With DFT (PBEsol), we obtain for a neutral Al vacancy (site 4 of 4) in MnAl5 [P21/m] (36-atom cell, Al-rich) (remark: doubtful: the cells may be in different spin or electronic states, so their differences needn't come from the stated change) a formation energy of 2.1 eV.
Calculations on Sn_Ga in tetragonal AgCd2GaTe4 [I-42m, #121] (1 of 4 replaced) with r2SCAN meta-GGA yield a cell parameter a of 6.495 Å, a unit-cell edge length c of 12.76 Å, an average distance from the impurity site to the 4 nearest atoms of 2.910 Å and a relative variation of the volume per atom of 2.098 %.